Relaxed structures from a DFT study of Cd on Zn's site at the Zn core of the 30° Shockley partial in ZnTe (F-43m)

They can include metastable forms and reference structures, such as a clean host or a free molecule. Learned potentials proposed many of the starting structures, and made any amorphous part.

The defect in the dipole's cell (CdTe288Zn287), relaxed in r2SCAN:
576
Lattice="23.1802 -21.2111 1.0321 21.8721 21.2111 -1.1864 0 0 17.2967" pbc="T T T"
Te 11.88 10.107 -0.561
Zn 29.387 11.076 -0.53
Te 29.391 13.696 -0.494
Te 16.929 6.587 -0.386
Zn 26.926 7.532 -0.412
Te 19.41 10.127 -0.381
Te 26.906 10.164 -0.432
Zn 14.385 10.984 -0.45
Zn 21.906 11.019 -0.377
Te 14.412 13.656 -0.444
Te 21.92 13.666 -0.355
Zn 16.925 14.53 -0.367
Zn 24.419 14.567 -0.386
Zn 24.517 3.983 -0.263
Te 24.453 6.623 -0.348
Zn 19.422 7.474 -0.349
Te 24.458 17.208 -0.314
Zn 19.502 18.088 -0.268
Te 22.052 3.084 -0.238
Zn 22.236 0.444 -0.066
Zn 29.673 0.507 -0.067
Te 27.244 -0.453 -0.049
Zn 14.736 0.343 0.003
Te 24.942 -3.975 0.125
Zn 19.894 -3.077 0.1
Te 17.427 -3.979 0.17
Zn 27.434 -3.106 0.156
Te 15.006 -7.512 0.349
Te 30.061 -7.496 0.291
Te 32.582 -3.917 0.281
Zn 32.567 -6.614 0.377
Zn 12.474 -3.078 0.353
Zn 10.016 -6.625 0.586
Te 10.001 -4.022 0.64
Zn 35.12 -3.143 0.648
Te 40.161 -4.021 0.74
Zn 5.09 -3.091 0.808
Te 35.357 -0.452 0.94
Te 42.814 -0.464 0.899
Te 5.178 -0.444 0.928
Zn 40.357 0.45 0.953
Zn 2.733 0.453 1.028
Te 40.549 3.092 1.175
Zn 5.518 3.967 1.279
Zn 35.687 4.101 1.327
Te 35.67 6.709 1.4
Zn 33.169 0.735 1.538
Zn 8.11 7.459 1.487
Te 10.69 2.971 1.569
Te 33.178 3.292 1.594
Zn 30.652 7.593 1.607
Te 30.647 10.208 1.617
Zn 13.172 3.895 1.724
Te 13.153 6.57 1.677
Te 28.192 6.654 1.746
Te 15.65 10.118 1.723
Zn 25.652 11.045 1.737
Zn 28.154 14.586 1.684
Zn 28.227 4.026 1.822
Te 20.7 6.609 1.823
Zn 15.652 7.453 1.761
Zn 23.184 7.501 1.811
Te 23.163 10.144 1.783
Zn 18.151 11 1.777
Te 18.172 13.657 1.795
Te 25.659 13.682 1.764
Zn 20.677 14.547 1.813
Te 18.286 3.075 1.883
Te 25.785 3.092 1.909
Zn 20.765 3.962 1.907
Te 20.726 17.197 1.885
Zn 23.235 18.104 1.862
Zn 11.172 0.299 1.982
Te 23.511 -0.443 2.112
Te 30.972 -0.439 2.123
Zn 18.5 0.435 2.103
Zn 25.971 0.456 2.09
Te 16.055 -0.47 2.171
Te 26.154 -18.11 2.284
Zn 21.187 -17.213 2.307
Te 23.848 -11.079 2.282
Zn 21.228 -6.582 2.343
Te 28.738 -3.969 2.344
Te 21.17 -3.945 2.269
Zn 16.169 -3.104 2.338
Zn 23.66 -3.088 2.269
Te 21.252 -14.569 2.388
Te 28.756 -14.581 2.407
Zn 23.774 -13.719 2.353
Zn 26.323 -10.159 2.399
Zn 18.746 -10.136 2.412
Te 18.752 -7.499 2.41
Te 26.274 -7.499 2.385
Zn 28.779 -6.64 2.438
Zn 31.244 -3.119 2.392
Zn 16.302 -13.646 2.473
Te 31.307 -11.073 2.511
Te 16.258 -11.02 2.498
Zn 13.756 -6.643 2.528
Te 13.718 -4.028 2.482
Zn 33.812 -10.201 2.615
Te 33.824 -7.514 2.563
Zn 11.274 -10.138 2.675
Te 11.267 -7.523 2.72
Zn 36.342 -6.676 2.745
Te 36.392 -4.001 2.813
Zn 8.807 -3.1 2.845
Te 6.304 -3.998 2.944
Zn 38.929 -3.132 2.907
Te 8.86 -0.476 3.083
Te 39.088 -0.468 3.1
Zn 6.439 0.477 3.084
Zn 36.658 0.499 3.127
Zn 44.069 0.451 3.075
Te 1.473 -0.453 3.175
Te 6.777 3.106 3.445
Zn 39.342 3.998 3.352
Te 36.837 3.118 3.463
Zn 9.368 3.915 3.642
Zn 34.425 7.586 3.586
Te 9.354 6.586 3.674
Zn 31.886 4.138 3.777
Te 31.922 6.739 3.754
Zn 11.874 7.433 3.82
Te 11.884 10.117 3.766
Zn 29.388 11.077 3.794
Te 29.391 13.697 3.831
Te 14.509 3.049 3.941
Te 16.933 6.596 3.941
Zn 26.926 7.532 3.912
Te 19.411 10.131 3.944
Te 26.907 10.164 3.891
Zn 14.389 10.989 3.876
Zn 21.907 11.021 3.947
Te 14.414 13.659 3.882
Zn 24.419 14.568 3.937
Te 29.491 3.131 3.991
Zn 16.994 3.941 4.027
Te 24.453 6.624 3.976
Zn 19.426 7.479 3.978
Te 21.92 13.668 3.969
Zn 16.926 14.531 3.958
Te 24.457 17.209 4.007
Te 22.051 3.085 4.085
Zn 24.517 3.984 4.06
Zn 19.502 18.088 4.058
Te 12.356 -0.498 4.311
Te 19.779 -0.445 4.277
Te 27.249 -0.439 4.275
Zn 14.79 0.422 4.322
Zn 22.241 0.445 4.259
Zn 29.678 0.515 4.258
Te 24.956 -3.945 4.449
Zn 19.905 -3.086 4.437
Te 22.403 -18.112 4.461
Zn 24.927 -17.22 4.453
Te 25 -14.568 4.533
Te 22.501 -7.352 4.53
Zn 25.024 -6.593 4.536
Te 17.439 -3.987 4.5
Zn 27.446 -3.087 4.48
Te 17.497 -14.582 4.622
Zn 19.997 -13.708 4.559
Zn 27.522 -13.701 4.571
Te 19.886 -11.078 4.593
Te 27.544 -11.036 4.588
Cd 22.523 -10.148 4.56
Te 30.06 -7.506 4.617
Zn 17.494 -6.621 4.578
Te 32.581 -3.92 4.605
Zn 12.457 -3.106 4.634
Zn 30.062 -10.187 4.667
Zn 15.03 -10.142 4.685
Te 15.014 -7.521 4.68
Zn 32.565 -6.618 4.701
Te 12.531 -11.009 4.819
Zn 10.021 -6.642 4.906
Te 10.004 -4.032 4.978
Zn 35.119 -3.145 4.973
Te 40.162 -4.02 5.065
Zn 5.091 -3.092 5.125
Te 42.813 -0.464 5.226
Te 5.185 -0.446 5.236
Te 35.358 -0.455 5.267
Zn 40.356 0.449 5.28
Zn 2.739 0.454 5.343
Zn 10.045 0.299 5.406
Te 40.548 3.092 5.5
Zn 5.534 3.963 5.619
Zn 35.687 4.1 5.653
Te 35.67 6.708 5.727
Te 10.588 2.962 5.81
Zn 8.119 7.441 5.846
Zn 33.169 0.734 5.863
Te 33.178 3.291 5.92
Zn 30.652 7.594 5.932
Te 30.648 10.21 5.941
Te 13.128 6.517 6.002
Te 15.641 10.101 6.047
Zn 28.145 14.579 6.01
Zn 13.136 3.813 6.057
Zn 28.226 4.027 6.147
Te 20.703 6.61 6.147
Te 28.192 6.655 6.07
Zn 15.626 7.429 6.087
Zn 23.187 7.5 6.136
Te 23.162 10.142 6.107
Zn 18.143 10.991 6.102
Zn 25.65 11.041 6.062
Te 18.17 13.651 6.12
Te 25.653 13.675 6.088
Zn 20.676 14.544 6.137
Te 18.294 3.076 6.212
Te 25.784 3.093 6.233
Zn 20.771 3.963 6.233
Te 20.728 17.195 6.209
Zn 23.239 18.103 6.186
Te 23.51 -0.443 6.44
Te 30.972 -0.44 6.447
Zn 18.505 0.434 6.42
Zn 25.97 0.456 6.418
Te 16.059 -0.463 6.487
Te 26.164 -18.11 6.607
Zn 21.185 -17.213 6.634
Te 21.171 -3.945 6.621
Zn 16.157 -3.102 6.649
Zn 23.661 -3.089 6.597
Te 21.251 -14.568 6.712
Te 28.762 -14.585 6.738
Zn 23.773 -13.717 6.718
Te 18.752 -7.499 6.741
Te 26.274 -7.499 6.708
Zn 21.228 -6.583 6.712
Te 28.738 -3.968 6.667
Zn 31.245 -3.12 6.717
Zn 16.302 -13.648 6.802
Te 23.847 -11.079 6.838
Te 31.309 -11.084 6.847
Te 16.259 -11.023 6.849
Zn 26.323 -10.158 6.763
Zn 18.744 -10.136 6.782
Zn 13.754 -6.626 6.844
Zn 28.779 -6.639 6.76
Te 13.703 -4.011 6.798
Zn 33.81 -10.198 6.941
Te 33.823 -7.512 6.888
Zn 11.275 -10.133 7
Te 11.267 -7.518 7.049
Zn 36.341 -6.676 7.07
Te 36.391 -4.001 7.138
Zn 8.767 -3.064 7.149
Zn 38.928 -3.132 7.231
Te 6.287 -4.011 7.268
Te 39.086 -0.468 7.426
Zn 6.477 0.388 7.404
Zn 44.076 0.448 7.399
Te 1.483 -0.453 7.496
Te 8.871 -0.511 7.542
Zn 36.66 0.507 7.452
Zn 39.354 4.016 7.676
Te 6.763 3.051 7.781
Te 36.847 3.127 7.788
Zn 34.424 7.585 7.911
Zn 9.355 3.781 7.987
Te 9.364 6.504 8.015
Zn 31.883 4.135 8.102
Te 31.921 6.736 8.079
Zn 11.863 7.42 8.138
Te 11.88 10.107 8.086
Zn 29.388 11.076 8.119
Zn 26.926 7.532 8.238
Te 26.906 10.164 8.216
Zn 14.385 10.984 8.197
Te 14.412 13.656 8.205
Te 29.391 13.696 8.154
Te 14.494 3.01 8.268
Te 29.489 3.125 8.315
Zn 16.967 3.928 8.342
Te 16.929 6.587 8.262
Te 24.453 6.623 8.301
Zn 19.422 7.474 8.299
Te 19.41 10.127 8.267
Zn 21.905 11.019 8.271
Te 21.92 13.666 8.293
Zn 16.925 14.53 8.281
Zn 24.419 14.566 8.261
Te 24.458 17.207 8.334
Te 22.052 3.085 8.412
Zn 24.517 3.984 8.387
Zn 19.501 18.088 8.381
Te 12.34 -0.55 8.504
Te 27.244 -0.453 8.599
Te 19.77 -0.438 8.608
Zn 22.235 0.444 8.585
Zn 29.672 0.507 8.582
Zn 14.736 0.343 8.651
Te 22.404 -18.115 8.784
Zn 24.932 -17.239 8.781
Te 17.427 -3.978 8.822
Te 24.942 -3.976 8.773
Zn 19.894 -3.076 8.77
Zn 27.434 -3.107 8.804
Te 17.521 -14.56 8.947
Te 25.009 -14.591 8.872
Zn 20.024 -13.672 8.884
Zn 27.521 -13.7 8.897
Te 20.026 -11.029 8.915
Te 27.566 -11.036 8.928
Zn 22.526 -10.148 8.921
Te 22.504 -7.5 8.857
Te 30.061 -7.497 8.941
Zn 17.488 -6.614 8.902
Zn 25.001 -6.63 8.861
Te 32.583 -3.917 8.931
Zn 30.073 -10.173 8.995
Zn 15.018 -10.135 9.02
Te 15.007 -7.511 9.002
Zn 32.567 -6.614 9.027
Zn 12.474 -3.078 9
Te 12.525 -11.009 9.147
Zn 10.016 -6.625 9.235
Te 10.001 -4.022 9.287
Zn 35.121 -3.142 9.298
Te 40.161 -4.021 9.389
Zn 5.091 -3.093 9.455
Te 42.814 -0.464 9.548
Te 35.359 -0.45 9.591
Te 5.18 -0.447 9.576
Zn 40.357 0.452 9.602
Zn 2.734 0.446 9.678
Te 40.55 3.096 9.823
Zn 5.522 3.964 9.929
Zn 35.69 4.104 9.977
Te 35.676 6.712 10.05
Zn 8.114 7.456 10.137
Zn 33.168 0.735 10.188
Te 10.691 2.97 10.216
Te 33.18 3.293 10.244
Te 13.154 6.57 10.324
Zn 30.651 7.592 10.257
Te 30.645 10.207 10.267
Zn 28.154 14.585 10.332
Zn 13.173 3.895 10.371
Te 28.192 6.652 10.395
Zn 15.652 7.453 10.409
Te 15.651 10.119 10.37
Te 23.162 10.144 10.431
Zn 18.151 11 10.425
Zn 25.651 11.045 10.385
Te 18.172 13.657 10.443
Te 25.659 13.681 10.413
Te 18.285 3.077 10.533
Zn 28.226 4.023 10.472
Te 20.699 6.609 10.472
Zn 23.184 7.501 10.46
Zn 20.677 14.546 10.461
Te 20.726 17.196 10.533
Zn 23.235 18.1 10.51
Zn 11.172 0.299 10.63
Te 25.784 3.088 10.558
Zn 20.764 3.962 10.556
Zn 25.969 0.45 10.74
Te 16.053 -0.469 10.821
Te 23.509 -0.451 10.761
Te 30.971 -0.44 10.772
Zn 18.498 0.438 10.755
Te 26.16 -18.119 10.938
Te 21.176 -3.974 10.931
Zn 23.658 -3.097 10.919
Zn 21.188 -17.212 10.956
Te 21.253 -14.566 11.037
Zn 23.764 -13.688 11.025
Te 26.273 -7.501 11.034
Zn 21.241 -6.618 11.014
Te 28.735 -3.972 10.993
Zn 16.166 -3.104 10.988
Zn 31.242 -3.12 11.041
Te 28.762 -14.585 11.058
Zn 16.308 -13.642 11.123
Te 23.784 -11.035 11.066
Zn 26.29 -10.16 11.071
Zn 18.782 -10.136 11.081
Te 18.752 -7.5 11.06
Zn 28.778 -6.643 11.087
Te 13.716 -4.027 11.132
Te 31.315 -11.076 11.165
Te 16.287 -11.017 11.159
Te 33.825 -7.513 11.212
Zn 13.755 -6.641 11.178
Zn 33.819 -10.2 11.266
Zn 11.272 -10.137 11.328
Te 11.266 -7.523 11.37
Zn 36.343 -6.675 11.394
Te 36.392 -4 11.462
Zn 8.807 -3.101 11.493
Te 6.305 -4 11.592
Zn 38.929 -3.131 11.555
Te 8.861 -0.478 11.731
Te 39.088 -0.466 11.749
Zn 6.439 0.474 11.732
Zn 44.069 0.451 11.723
Te 1.472 -0.457 11.823
Zn 36.662 0.508 11.776
Zn 39.355 4.018 12
Te 6.782 3.102 12.094
Te 36.847 3.128 12.111
Zn 34.426 7.587 12.235
Zn 9.371 3.912 12.291
Te 9.359 6.583 12.323
Zn 31.884 4.135 12.426
Te 31.923 6.737 12.403
Te 11.89 10.117 12.414
Zn 29.384 11.077 12.442
Zn 11.878 7.432 12.469
Te 26.904 10.163 12.54
Zn 14.393 10.99 12.525
Te 14.415 13.66 12.53
Te 29.389 13.697 12.48
Te 14.509 3.05 12.59
Te 29.49 3.125 12.64
Te 16.932 6.598 12.59
Te 24.452 6.621 12.624
Zn 19.426 7.479 12.626
Zn 26.925 7.531 12.56
Te 19.411 10.131 12.592
Zn 21.907 11.021 12.596
Te 21.92 13.668 12.617
Zn 16.928 14.532 12.607
Zn 24.419 14.567 12.586
Te 22.05 3.081 12.733
Zn 16.992 3.944 12.675
Zn 24.515 3.982 12.709
Te 24.458 17.208 12.656
Zn 19.502 18.089 12.706
Te 19.779 -0.452 12.925
Te 27.243 -0.453 12.924
Zn 22.239 0.441 12.907
Zn 29.671 0.507 12.906
Te 12.355 -0.497 12.959
Zn 14.789 0.423 12.971
Te 22.404 -18.112 13.109
Zn 24.928 -17.223 13.101
Te 17.438 -3.988 13.149
Te 24.94 -3.976 13.097
Zn 19.906 -3.094 13.084
Zn 27.432 -3.106 13.128
Te 25.004 -14.572 13.181
Zn 20.024 -13.67 13.207
Zn 27.525 -13.703 13.22
Te 20.025 -11.028 13.238
Te 27.548 -11.039 13.236
Zn 22.524 -10.147 13.208
Te 22.502 -7.499 13.18
Zn 17.494 -6.621 13.226
Zn 24.999 -6.63 13.185
Te 17.521 -14.558 13.27
Zn 30.065 -10.187 13.315
Zn 15.037 -10.142 13.334
Te 15.013 -7.52 13.329
Te 30.06 -7.506 13.265
Zn 32.566 -6.618 13.35
Te 32.581 -3.92 13.254
Zn 12.455 -3.105 13.283
Te 12.536 -11.008 13.468
Zn 10.019 -6.641 13.554
Te 10.002 -4.031 13.626
Zn 35.119 -3.143 13.621
Te 40.162 -4.019 13.713
Zn 5.092 -3.095 13.773
Te 35.359 -0.451 13.913
Te 42.813 -0.464 13.874
Te 5.186 -0.449 13.884
Zn 40.357 0.453 13.928
Zn 2.74 0.448 13.989
Zn 10.044 0.298 14.055
Te 40.549 3.096 14.148
Zn 5.538 3.96 14.266
Zn 35.69 4.103 14.3
Te 35.676 6.711 14.374
Zn 33.169 0.735 14.511
Te 10.588 2.961 14.46
Zn 8.123 7.439 14.493
Te 33.18 3.292 14.568
Zn 30.651 7.593 14.579
Te 30.645 10.209 14.588
Zn 13.136 3.813 14.706
Te 13.129 6.518 14.652
Te 28.191 6.653 14.718
Zn 15.627 7.429 14.737
Te 15.642 10.102 14.697
Zn 25.649 11.041 14.71
Te 25.652 13.675 14.737
Zn 28.144 14.579 14.659
Zn 28.225 4.024 14.795
Te 20.702 6.609 14.795
Zn 23.186 7.5 14.784
Te 23.161 10.142 14.756
Zn 18.144 10.992 14.751
Te 18.171 13.651 14.768
Zn 20.676 14.545 14.786
Zn 23.24 18.103 14.835
Te 18.293 3.077 14.859
Te 25.783 3.088 14.881
Zn 20.77 3.962 14.881
Te 20.729 17.196 14.858
Te 16.058 -0.463 15.135
Te 23.508 -0.451 15.087
Te 30.972 -0.44 15.095
Zn 18.504 0.435 15.064
Zn 25.968 0.451 15.065
Zn 23.658 -3.097 15.244
Te 26.169 -18.118 15.25
Zn 21.186 -17.211 15.281
Zn 23.762 -13.687 15.342
Zn 21.241 -6.618 15.339
Te 21.177 -3.974 15.256
Te 28.735 -3.971 15.315
Zn 16.155 -3.102 15.296
Te 21.252 -14.566 15.36
Te 28.767 -14.589 15.384
Zn 16.309 -13.644 15.448
Te 23.784 -11.034 15.35
Zn 26.289 -10.158 15.387
Zn 18.783 -10.137 15.407
Te 18.753 -7.5 15.387
Te 26.272 -7.5 15.356
Zn 28.777 -6.64 15.407
Te 13.701 -4.01 15.446
Zn 31.242 -3.12 15.364
Te 31.318 -11.086 15.489
Te 16.288 -11.019 15.484
Te 33.824 -7.512 15.536
Zn 13.752 -6.624 15.49
Zn 33.817 -10.197 15.588
Zn 11.271 -10.132 15.644
Te 11.266 -7.517 15.696
Zn 36.342 -6.675 15.718
Te 36.391 -4 15.786
Zn 8.766 -3.064 15.798
Te 6.286 -4.011 15.918
Zn 38.928 -3.131 15.879
Zn 44.076 0.448 16.046
Te 1.484 -0.453 16.144
Te 39.087 -0.467 16.072
Zn 6.477 0.388 16.054
Zn 36.661 0.507 16.099
Te 8.871 -0.511 16.191
Zn 39.354 4.016 16.326
Te 6.763 3.051 16.431
Te 36.846 3.127 16.435
Zn 9.354 3.781 16.636
Zn 34.423 7.585 16.556
Zn 31.883 4.135 16.748
Te 9.364 6.504 16.665
Te 31.921 6.737 16.725
Zn 11.863 7.42 16.787
Te 14.494 3.01 16.917
Te 29.488 3.125 16.963
Zn 16.967 3.928 16.99
Te 12.34 -0.55 17.153
Te 19.77 -0.439 17.247
Te 22.404 -18.114 17.431
Zn 24.932 -17.237 17.413
Te 25.009 -14.589 17.486
Zn 20.024 -13.672 17.532
Zn 27.522 -13.699 17.537
Te 27.567 -11.035 17.541
Zn 22.527 -10.148 17.496
Te 22.504 -7.499 17.504
Zn 17.488 -6.614 17.549
Zn 25.001 -6.629 17.509
Te 17.521 -14.56 17.596
Te 20.027 -11.029 17.562
Zn 30.074 -10.172 17.626
Zn 15.017 -10.135 17.645
Te 12.524 -11.01 17.785
